We ran ωB97M-V//PBE0-D3(BJ) on the gas-phase reaction TaF5(PMe3) → TaF5 + PMe3 (remark: not checked against measurements) and found that its bond dissociation enthalpy at 298 K is 119.5 kJ mol⁻¹, its reaction Gibbs free energy at 298 K and 1 bar is 77 kJ mol⁻¹, its reaction Gibbs free energy at 500 K and 1 bar is 47 kJ mol⁻¹ and its reaction Gibbs free energy at 700 K and 1 bar is 17 kJ mol⁻¹.
When the gas-phase reaction Sb(iBu)3 → Sb(iBu)2 + iBu is calculated with PBE0-D3(BJ), the bond dissociation enthalpy at 298 K is 231.9 kJ mol⁻¹ and the ΔS_rxn at 298 K and 1 bar is 208 J/(mol K).
When the gas-phase reaction PtI4 → PtI3 + I is calculated with PBE0-D3(BJ) (remark: not checked against measurements; a species has a lower, rearranged form), the bond dissociation enthalpy at 298 K is 144.3 kJ mol⁻¹ and the ΔS_rxn at 298 K and 1 bar is 136 J/(mol K).
We ran PBE0-D3(BJ) on the gas-phase reaction HfI2 → HfI + I (remark: not checked against measurements; spin-orbit coupling is treated only roughly) and found that its bond dissociation enthalpy at 298 K is 378.4 kJ mol⁻¹ and its ΔS_rxn at 298 K and 1 bar is 130 J/(mol K).
When the gas-phase reaction GaBr3(C2H4) → GaBr3 + C2H4 is calculated with CCSD(T)//PBE0-D3(BJ) (remark: a ligand is only loosely held), the bond dissociation enthalpy at 298 K is 36.1 kJ mol⁻¹.
We ran PBE0-D3(BJ) on the gas-phase reaction Mo(CO)5(CNMe) → Mo(CO)4(CNMe) + CO (CNMe: methyl isocyanide) (remark: this method missed its lab check) and found that its bond dissociation enthalpy at 298 K is 169.9 kJ mol⁻¹ and its ΔS_rxn at 298 K and 1 bar is 177 J/(mol K).
When the gas-phase reaction GaMe3(NH3) → GaMe3 + NH3 is calculated with r2SCAN-D4//PBE0-D3(BJ) (remark: this method missed its lab check), the bond dissociation enthalpy at 298 K is 68.5 kJ mol⁻¹.
When the gas-phase reaction HfCl3(hmds) → HfCl3 + hmds (hmds: bis(trimethylsilyl)amido) is calculated with ωB97M-V//PBE0-D3(BJ) (remark: not checked against measurements), the bond dissociation enthalpy at 298 K is 479.7 kJ mol⁻¹, the reaction Gibbs free energy at 298 K and 1 bar is 416 kJ mol⁻¹, the reaction Gibbs free energy at 500 K and 1 bar is 372 kJ mol⁻¹ and the reaction Gibbs free energy at 700 K and 1 bar is 329 kJ mol⁻¹.
We ran CCSD(T)//PBE0-D3(BJ) on the gas-phase reaction SnH3(tBu) → SnH3 + tBu and found that its bond dissociation enthalpy at 298 K is 254.3 kJ mol⁻¹.
When the gas-phase reaction BMe2(NHiPr) → BMe2 + NHiPr is calculated with ωB97M(2)//PBE0-D3(BJ) (remark: not checked against measurements), the bond dissociation enthalpy at 298 K is 555.5 kJ mol⁻¹.
When the gas-phase reaction Ge(OH)2 → Ge(OH) + OH is calculated with ωB97M(2)//PBE0-D3(BJ) (remark: not checked against measurements), the bond dissociation enthalpy at 298 K is 451.2 kJ mol⁻¹.
When the gas-phase reaction TaOCl3 → TaOCl2 + Cl is calculated with ωB97M(2)//PBE0-D3(BJ), the bond dissociation enthalpy at 298 K is 470.1 kJ mol⁻¹.
When the gas-phase reaction SiH2(PH3) → SiH2 + PH3 is calculated with PBE0-D3(BJ) (remark: not checked against measurements), the bond dissociation enthalpy at 298 K is 124.9 kJ mol⁻¹ and the ΔS_rxn at 298 K and 1 bar is 135 J/(mol K).
We ran ωB97M-V//PBE0-D3(BJ) on the gas-phase reaction LaCl3(SMe2) → LaCl3 + Me2S (remark: not checked against measurements) and found that its bond dissociation enthalpy at 298 K is 100.6 kJ mol⁻¹, its reaction Gibbs free energy at 298 K and 1 bar is 55 kJ mol⁻¹, its reaction Gibbs free energy at 500 K and 1 bar is 21 kJ mol⁻¹ and its reaction Gibbs free energy at 700 K and 1 bar is -13 kJ mol⁻¹.
When the gas-phase reaction CuCp(PF3) → CuCp + PF3 is calculated with ωB97M(2)//PBE0-D3(BJ) (remark: this method missed its lab check), the bond dissociation enthalpy at 298 K is 212.7 kJ mol⁻¹.
When the gas-phase reaction TiCl3(NEtMe) → TiCl3 + NEtMe is calculated with PBE0-D3(BJ) (remark: not checked against measurements), the bond dissociation enthalpy at 298 K is 290.3 kJ mol⁻¹ and the ΔS_rxn at 298 K and 1 bar is 184 J/(mol K).